Simulation summary

NbSi (Pnma, orthorhombic) was studied in r²SCAN, where its density of states within about 0.2 eV of the Fermi energy equals 0.514 states/eV per atom.
Within PBEsol, AuMo (Cmme, orthorhombic) (using the NbAu cell parameters) (remark: doubtful) is found to have a density of states within about 0.2 eV of the Fermi energy of 0.842 states/eV per atom.
Within OFR2, AlGa2PSb2 (I-4m2, tetragonal) is found to have a density of states within about 0.2 eV of the Fermi energy of 0.370 states/eV per atom.
Within HISS+SOC, HfTiRh6 (P4/mmm) is found to have a density of states within about 0.2 eV of the Fermi energy of 0.550 states/eV per atom.
Sn2Cd2Sr (I4/mmm, tetragonal) was studied in HSE06, where its density of states within about 0.2 eV of the Fermi energy equals 0.356 states/eV per atom.
Cu4AlSn (F-43m) was studied in HSE06 (remark: doubtful), where its density of states within about 0.2 eV of the Fermi energy equals 0.203 states/eV per atom.
Mo5Sn (Cmmm) (on the lattice of Ta5Sn) was studied in r²SCAN, where its density of states within about 0.2 eV of the Fermi energy equals 1.019 states/eV per atom, its unscreened plasma energy averaged over polarisation directions equals 3.846 eV and its bulk resistivity × MFP, directional mean equals 10.98 10⁻¹⁶ Ω m².
Within HLE17, ReTiS3Se (P3m1, trigonal) (remark: doubtful: the run may have ended in a false, metastable or unconverged electronic or spin state) is found to have a density of states within about 0.2 eV of the Fermi energy of 0.566 states/eV per atom, a spin polarisation in the vicinity of the Fermi level of -33.39 % and a max. atomic spin moment ms of 0.633 μ_B.
RuY2Ca (P4/mmm, tetragonal) was studied in optB88-vdW, where its density of states within about 0.2 eV of the Fermi energy equals 0.735 states/eV per atom.
Within r²SCAN, V3C2N (Immm) (+1.5% biaxial strain in the (001) plane, other dimensions held) is found to have a density of states within about 0.2 eV of the Fermi energy of 0.642 states/eV per atom, an elastic strain energy of 9.354 meV/atom and an average in-plane stress (σxx + σyy)/2 (tensile > 0) of 10.99 GPa.
Within PBEsol, CrP (I41md, tetragonal) is found to have a density of states within about 0.2 eV of the Fermi energy of 0.961 states/eV per atom and an avg. Fermi velocity vF of 2.308 10⁵ m/s.
SnCu2Mg4Ge (P-6m2, hexagonal) was studied in LDA, where its density of states within about 0.2 eV of the Fermi energy equals 0.360 states/eV per atom.
Within PBEsol, AlMnCr (I4mm, tetragonal) is found to have a density of states within about 0.2 eV of the Fermi energy of 0.508 states/eV per atom, an avg. Fermi velocity vF of 3.266 10⁵ m/s, an arithmetic mean of the Voigt and Reuss shear moduli of 140.5 GPa, a Young's modulus E in the Hill approximation of 345.6 GPa, an elastic stiffness constant C11 of 407.3 GPa and an elastic stiffness constant C12 of 104.3 GPa.
SnIn (P4/mmm, tetragonal) ([100] axis strained by +2%, remaining dimensions unchanged) was studied in r2SCAN+SOC, where its density of states within about 0.2 eV of the Fermi energy equals 0.501 states/eV per atom, its avg. Fermi velocity vF equals 11.54 10⁵ m/s and its applied uniaxial stress (σ > 0 for tension) equals 1.609 GPa.
Within r2SCAN+SOC, AgPdZr4 (Cmmm, orthorhombic) is found to have a density of states within about 0.2 eV of the Fermi energy of 0.494 states/eV per atom.
Within LDA, TaNbSiGe (Pmm2) is found to have a density of states within about 0.2 eV of the Fermi energy of 0.408 states/eV per atom and an avg. Fermi velocity vF of 6.355 10⁵ m/s.